Calculations on As_Ga in GaAlSb2 [#115] (chemically ordered alloy) with r2SCAN+rVV10 with HSE06 band edges (remark: a charge may not be stable) yield a maximum stable charge state of 2 e.
With DD-RSH-CAM, we obtain for Co on Hf's site in HfZrO4 [Cmmm] (remark: the carriers may be the host's own; a charge may not be stable; a further charge may be stable; this method missed its lab check) a maximum stable charge state of 3 e.
Calculations on Mg_i in GaAl3P4 [#215] (chemically ordered alloy) with r2SCAN with HSE06 band edges (remark: a further charge may be stable; a lower state may be missing) yield a maximum stable charge state of 2 e and a lowest stable charge state q of 0.00 e.
Calculations on Mo on Al's site in Ga3AlP4 [P-43m] (an ordered alloy) with DD-RSH-CAM yield a maximum stable charge state of 1 e and a lowest stable charge state q of -1 e.
Calculations on Sn on S's site in galena (PbS) [Fm-3m] with HSE06 (remark: a further charge may be stable; this method missed its lab check) yield a maximum stable charge state of 4 e.
Calculations on Ru_i in InAl3P4 [#215] (chemically ordered alloy) with DD-RSH-CAM (remark: a lower state may be missing; a further charge may be stable; this method missed its lab check) yield a maximum stable charge state of 2 e.
With DD-RSH-CAM, we obtain for Ir_Al in Al8SbAs7 [#216] (ordered alloy, 16e site, 3 As + 1 Sb neighbours at a mean 2.49 Å) (remark: a charge may not be stable) a maximum stable charge state of 2 e.
With HSE06, we obtain for Y_Ge in Ge4Se3S [#2] (at the 2i position of the ordered alloy, a site surrounded by 1 S and 2 Se atoms at 2.53 Å on average) (remark: a further charge may be stable; this method missed its lab check) a maximum stable charge state of 1 e and a lowest stable charge state q of 0.00 e.
With r2SCAN with HSE06 band edges, we obtain for Si_Zn in MgZnO2 [#26] (chemically ordered alloy) (remark: a further charge may be stable) a maximum stable charge state of 2 e and a lowest stable charge state q of 1 e.
Calculations on K_B in cubic boron arsenide with HSE06 yield a maximum stable charge state of 1 e and a lowest stable charge state q of -2 e.
With r2SCAN with HSE06 band edges, we obtain for Co on Pb's site in PbZrO3 [Pbam] (on the 4g site with 4 O neighbours at a mean 2.50 Å) (remark: the carriers may be the host's own; a charge may not be stable; this method missed its lab check) a maximum stable charge state of 4 e.
Calculations on Be_Hf in 1T-hafnium disulfide [#164] with HSE06 (remark: a further charge may be stable) yield a maximum stable charge state of 0.00 e and a lowest stable charge state q of -2 e.
Calculations on Mn_Nb in ferroelectric lithium niobate [#161] with r2SCAN with HSE06 band edges (remark: this method missed its lab check) yield a maximum stable charge state of 2 e and a lowest stable charge state q of -3 e.
With HSE06, we obtain for Sc on Hf's site in HfSiO4 [I41/amd] (remark: a lower state may be missing; a further charge may be stable; not checked against measurements) a maximum stable charge state of 1 e and a lowest stable charge state q of -1 e.
Calculations on La on C's site in Si2CN4 [Aea2] with HSE06 (remark: a further charge may be stable; not checked against measurements) yield a maximum stable charge state of 3 e.
Calculations on Ir_Ge in Ge4SeS3 [#2] (at the 2i position of the ordered alloy, a site surrounded by 2 S and 1 Se atoms at 2.48 Å on average) with r2SCAN+rVV10 with HSE06 band edges yield a maximum stable charge state of 1 e and a lowest stable charge state q of -3 e.